tetragonal Os2GdSi2 [#139] by LDA+U+SOC -> net magnetization 0.00 μ_B/atom